Calculated properties

PET-MAD-S 1.6 (machine-learned potential) gives TiNb2MoN4 (space group P3m1) ((11-20) biaxial strain, ε∥ = +1%, ε⊥ = 0) a strain energy Es of 4.143 meV/atom and an average of the two in-plane principal stresses (tension taken as positive) of 6.263 GPa.
PBEsol gives Ge3SSeTe (space group P3m1) a Debye temperature (elastic) of 267.8 K.